* hexagonal CsTi3Te3 in P6_3/m: r2SCAN+rVV10 current spin polarization P (majority minus minority) 100 %, Fermi velocity (RMS average) 2.37 10⁵ m/s, smallest unscreened plasma frequency for any polarisation direction 0.53 eV, resistivity × mean free path (ρλ) 92.5 10⁻¹⁶ Ω m², ρλ along the best axis 40.5 10⁻¹⁶ Ω m², (ρλ)_max (worst axis) 257.9 10⁻¹⁶ Ω m²
* γ-ZrNiH3: r²SCAN current spin polarization P (majority minus minority) 0.00 %, smallest unscreened plasma frequency for any polarisation direction 3.47 eV, plasma frequency maximized over polarization directions 4.38 eV, resistivity × mean free path (ρλ) 14.4 10⁻¹⁶ Ω m², ρλ along the best axis 11.9 10⁻¹⁶ Ω m², (ρλ)_max (worst axis) 17.8 10⁻¹⁶ Ω m²
* orthorhombic Ni2PdP in Cmcm: r²SCAN current spin polarization P (majority minus minority) 0.00 %, smallest unscreened plasma frequency for any polarisation direction 3.68 eV, plasma frequency maximized over polarization directions 5.35 eV, resistivity × mean free path (ρλ) 12.4 10⁻¹⁶ Ω m², ρλ along the best axis 8.3 10⁻¹⁶ Ω m², (ρλ)_max (worst axis) 17.4 10⁻¹⁶ Ω m²
* cubic BaLaScTaO6 in F-43m: r²SCAN current spin polarization P (majority minus minority) 0.00 %, smallest unscreened plasma frequency for any polarisation direction 2.88 eV, plasma frequency maximized over polarization directions 2.88 eV, resistivity × mean free path (ρλ) 21.5 10⁻¹⁶ Ω m², ρλ along the best axis 21.5 10⁻¹⁶ Ω m², (ρλ)_max (worst axis) 21.5 10⁻¹⁶ Ω m²